Computed values

FeNiGa6 [Pmn21] was studied in SCAN+rVV10 (remark: doubtful: it includes the strain energy of another functional's geometry), where its ΔE$_{mix}$ vs. P42/mnm NiGa$_{3}$ and P42/mnm FeGa$_{3}$ equals -8.719 meV/atom.